DFT results

Within HSE06 ΔSCF on r2SCAN+rVV10 geometries, an N atom (in C6H18N3Sn; bonded to 2 C and Sn; one of 3 alike) of the adsorbed product of the step O-H* + Sn(NMe2)4 → O-Sn(NMe2)3* + HNMe2 on (OH + H)/Si(100)-(2×1) (one pair per dimer, all OH on one side of the row) (adsorption density 0.85 nm⁻²) (remark: not checked against measurements; the surface is metastable, as it has a lower form; the product may have lower forms) is found to have a ΔBE(N 1s) relative to N bound to 2 C and Sn in TDMASn vapor of -0.13 eV.

An N atom (in NH; bonded to H, and to 2 Ge of the surface) of reacted NH (inserted into a surface Ge-Ge bond) on clean Ge(100)-p(2×2) with buckled dimers (adsorption density 0.78 nm⁻²) was studied in PBEsol ΔSCF on r2SCAN+rVV10 geometries (remark: not checked against measurements; other products may be lower), where its XPS chemical shift of N 1s vs. N bonded to 3 H in NH3(g) equals -3.56 eV.

N on O's site next to a vacancy of O in rhombohedral LaAlO3 (space group R-3c) (charge +1, atom: N with 2 Al at 1.86 to 1.95 Å and 4 La at 2.56 to 2.75 Å, part of the defect) was studied in r2SCAN ΔSCF (remark: such values missed their lab check), where its N 1s core-level binding energy shift relative to substitutional N on the O site in charge state -1 equals 0.58 eV, its initial-state N 1s binding-energy shift with respect to the N_O defect with charge -1 equals 0.71 eV and its final-state component of the N 1s CLS (vs. N_O with q = -1) equals -0.13 eV.

An N atom (in C2H8NSi; bonded to 2 C and Si, and to Al of the surface) of reacted SiH3(NMe2) (split into C2H8NSi (on Al and N) and H (on Al)) on bare AlN(10-10) (coverage 1.08 per nm²) was studied in PBEsol ΔSCF on r2SCAN+rVV10 geometries (remark: not checked against measurements; other products may be lower), where its core-level N 1s binding-energy shift (relative to N bonded to 2 C and Si in gaseous SiH3(NMe2)) equals 0.43 eV.

An N atom (bonded to 3 Si at 1.67 to 1.75 Å; bonded to the added Si; 6.4 Å into the amorphous Si3N4 from the other interface) at interstitial Si (charge +2; 6.8 Å into the amorphous Si3N4 from the interface) in a stack of SiO2/Si3N4 interface was studied in PBEsol ΔSCF on HSE06 geometries (remark: atoms' shifts narrowly missed their lab check; one small model of the interface; includes a wider rearrangement of the stack; a bond of the stack has broken; not converged with the cell's size), where its N 1s CLS vs. mean BE inside defect-free a-Si3N4 equals 0.54 eV and its initial-state term of the N 1s XPS chemical shift, measured from the mean peak position within the amorphous Si3N4 layer of the model without the defect equals 0.42 eV.

Within HSE06 ΔSCF on r2SCAN+rVV10 geometries, an N atom (in C9H16HfN2; bonded to 2 C and Hf, and to Hf of the surface; N-C 1.38 to 1.47 Å, N-Hf 2.30 Å, N-surface Hf 2.37 Å) of the adsorbed product of the step O-Hf(C5H5)(NMe2)2* + O → O-Hf(C5H5)(NMe2)(NMeCH2)* + OH (earlier: HfCp(NMe2)3 binds at O-H and loses NMe2 as HNMe2) on OH-terminated m-HfO2(-111) (terminal OH: 2.3 nm⁻², bridging OH: 2.3 nm⁻²) (adsorption density 0.76 nm⁻²) (remark: not checked against measurements; the product may have lower forms) is found to have a core-level N 1s binding-energy shift relative to N bonded to 2 C and Hf in gaseous HfCp(NMe2)3, a mean over 3 such atoms of 0.79 eV.

An N atom (in a molecule with no bond to the surface; bonded to H, N and C; donating an H bond to O) of intact adsorbed benzotriazole on (101)-oriented α-cristobalite SiO2 with surface concentrations of 2.4 × 10¹⁴ OSi(CH3)3/cm² and 2.4 × 10¹⁴ OH/cm² (adsorption density 0.61 nm⁻²) was studied in r2SCAN ΔSCF on r2SCAN+rVV10 geometries (remark: not checked against measurements; one of several forms of this termination), where its core-level N 1s binding-energy shift (relative to N bonded to H, C and N in gaseous benzotriazole) equals -0.91 eV, its initial-state part of the N 1s shift (relative to N bonded to H, C and N in gaseous benzotriazole) equals 0.06 eV and its final-state (screening) part of the N 1s shift (relative to N bonded to H, C and N in gaseous benzotriazole) equals -0.97 eV.

An N atom (bonded to 2 C and Hf, and to Si of the surface; one of 2 alike) of intact adsorbed Hf(NMe2)4 on bare β-Si3N4(10-10) (coverage 0.76 per nm²) was studied in HSE06 ΔSCF on r2SCAN+rVV10 geometries (remark: not checked against measurements; at best metastable, as a reacted form is lower; a bond of the surface opens), where its N 1s binding energy shift relative to N bonded to 2 C and one Hf in gas-phase TDMAH equals 3.15 eV.